[DFT-HSE06] zinc-blende GaP in F-43m, Li on Ga's site, charge -1, spin 1/2, about C3v symmetry, nucleus: P with 3 Ga at 2.31 to 2.33 Å and 1 Li at 2.33 Å, 3.94 Å from the atom with the most spin, mean of 3 alike (remark: the isotropic part lacks core polarization): isotropic ³¹P hyperfine coupling constant = 23.5 MHz, ³¹P anisotropic hyperfine coupling constant b (A∥ = a + 2b) = 13.1 MHz
[DFT-HSE06] 4H-SiC in P63mc, P on Si's site next to interstitial F, 4H polytype, charge +1, spin 1/2, on the quasi-cubic site of Si, about C1 symmetry, nucleus: P with 4 C at 1.77 to 1.84 Å, part of the defect, 1.77 Å from the atom with the most spin (remark: this charge is never the stable one; the isotropic part lacks core polarization): isotropic ³¹P hyperfine coupling constant = -27.4 MHz, ³¹P anisotropic hyperfine coupling constant b (A∥ = a + 2b) = -3.18 MHz